First-principles data

When the point defect Pt_{i} in ZB GaAs (neutral charge state) is calculated with r²SCAN + T-matrix and Boltzmann transport (remark: this method missed its lab check; rough, as an atom is too loosely held to be harmonic), the lattice thermal conductivity at 300 K (1e17 defects/cm³) is 42.3 W/(m K), the lattice thermal conductivity at 300 K (1e18 defects/cm³) is 40.9 W/(m K), the lattice thermal conductivity at 300 K (1e19 defects/cm³) is 33.8 W/(m K), the lattice thermal conductivity at 300 K (1e20 defects/cm³) is 16.3 W/(m K) and the lattice thermal conductivity at 300 K (1e21 defects/cm³) is 4.11 W/(m K).
When the reaction LaH* + 2 Cl* → La vacancy + LaHCl2(g) at a top La atom (originally bonded to 8 Cl) on (10-10) LaCl3 surface (1.96 nm^2 surface supercell) is calculated with ωB97M-V//r²SCAN+rVV10 (remark: not checked against measurements), the desorption energy of the etch product is 5.51 eV.
When a single W adatom on Ru(0001) with Au in a quarter of its top layer is calculated with transition-state theory on r²SCAN+rVV10 (remark: not checked against measurements; the slab's magnetism may be an artefact; the added element's arrangement is assumed), the rate per path of hopping in the easiest direction (25 °C) is 4.4e-25 s⁻¹, the rate per path of hopping in the easiest direction (100 °C) is 1.1e-17 s⁻¹, the rate per path of hopping in the easiest direction (250 °C) is 2.8e-09 s⁻¹ and the rate per path of hopping in the easiest direction (400 °C) is 0.00013 s⁻¹.
We ran HISS on the V_{O}–V_{O} complex in monoclinic HfO2 in P2_1/c, #14 (first O site 4-coordinate by Hf, mean 2.20 Å, second O site 4-coordinate by Hf, mean 2.20 Å, spin-only moments 0 μB (charge 0) and 1 μB (charge -1), charge 0 in a higher-lying local minimum) (remark: the host also self-traps holes; such values missed their lab check) and found that its vertical emission energy if radiative (hole capture at charge -1) is 4.83 eV and its vertical photoionization energy (hole release from charge 0) is 6.33 eV.
We ran r²SCAN on an O atom (bonded to 1 In and 2 Ga; to 2 In and 2 Ga without the defect; 3.89 Å from the defect) at an O vacancy (charge +2; the missing O was bonded to 3 Ga; nearest metals Ga at 2.2 Å, Ga at 2.2 Å, Ga at 2.8 Å, Ga at 2.9 Å and Ga at 3.5 Å) in indium gallium oxide (amorphous, 1 In per 1 Ga) (remark: not checked against measurements; a learned potential made the glass; without the cell's charged background, about 0.2 eV higher per unit of positive charge; with the core hole its sign may differ) and found that its initial-state O 1s binding-energy shift (relative to its element's mean in the defect-free film) is 0.40 eV and its initial-state O 1s binding-energy shift (relative to the same atom without the defect) is 0.11 eV.
When Zr randomly substituted for Si in Si2 Zr1 in Cmcm, #63 (c = 11.8/100 per lattice site, or 18% relative to Si sites only, static ions, directional average) is calculated with LDA + Kubo-Greenwood on PBEsol geometries (remark: the lattice partly rebuilt itself on relaxing; a cell changed shape, which a film might not allow), the residual resistivity is 197 μΩ cm and the residual resistivity per defect concentration is 17 μΩ cm per % of sites.
We ran r²SCAN+rVV10 on the reaction NH2* + H2S → SH* + NH3 (surface group's replacement) on amorphous Si3N4 with 4.3 NH2 and 4.3 NH per nm² (slab area 1.16 nm² per cell) (remark: one patch of a glass that a learned potential made) and found that its calculated gap of the thin slab with its surface states (before the step) is 3.74 eV and its calculated gap of the thin slab with its surface states (at the transition state) is 3.45 eV.
We ran r²SCAN molecular dynamics on the recoil ejection of O from the surface of hydroxylated anatase TiO2(001), with 4.7 terminal OH per nm² (outward normal impulse on the oxygen atom, bound to the surface via 2 titanium neighbors and recessed 1.62 Å from the highest atom, recoil energy 10.4 eV, one trajectory in a 1.28 nm² cell at 0 K) and found that its kinetic energy of the O along the normal (at 4.92 fs) is 8.93 eV, its kinetic energy of the O along the normal (at 10.56 fs) is 5.79 eV, its kinetic energy of the O along the normal (at 16.55 fs) is 3.39 eV, its kinetic energy of the O along the normal (at 25.43 fs) is 2.01 eV, its kinetic energy of the O along the normal (at 37.43 fs) is 1.13 eV and its kinetic energy of the O along the normal (at 52.43 fs) is 0.73 eV.